formula; case; functional; remark; result
unsupported (-111) nanosheet comprising 5 cationic layers of m-HfO2 (P21/c); HCl adsorbed on both faces, 1 per 44 Å² on each; r2SCAN+rVV10; not checked against measurements; "mean interplanar spacing of cation planes 1 and 2 over both film surfaces, indexed from each surface inwards 3.118 Å; mean interplanar spacing of cation planes 2 and 3 over both film surfaces, indexed from each surface inwards 3.136 Å"
unsupported 8-cation-layer Hf0.5Zr0.5O2 (100) slab cleaved from the antipolar Pbca phase; indexed with a = 10.0 Å, b = 5.2 Å, c = 5.1 Å, alternating Hf/Zr layers, no adsorbates; r2SCAN+rVV10; not checked against measurements; "mean interplanar spacing of cation planes 1 and 2 over both film surfaces, indexed from each surface inwards 2.264 Å; mean interplanar spacing of cation planes 2 and 3 over both film surfaces, indexed from each surface inwards 2.703 Å; mean interplanar spacing of cation planes 3 and 4 over both film surfaces, indexed from each surface inwards 2.311 Å; mean interplanar spacing of cation planes 4 and 5 over both film surfaces, indexed from each surface inwards 2.700 Å"
free-standing (001) slab of tetragonal (P42/nmc) ZrO2 with 6 cation layers; orientation given for a 3.6 × 3.6 × 5.2 Å bulk cell, each surface carrying 2 adsorbed NH3 per 26 Å²; r2SCAN+rVV10; "not checked against measurements; it may have no barrier to the lower form; only metastable"; "mean interplanar spacing of cation planes 1 and 2 over both film surfaces, indexed from each surface inwards 2.742 Å; mean interplanar spacing of cation planes 2 and 3 over both film surfaces, indexed from each surface inwards 2.627 Å; mean interplanar spacing of cation planes 3 and 4 over both film surfaces, indexed from each surface inwards 2.623 Å"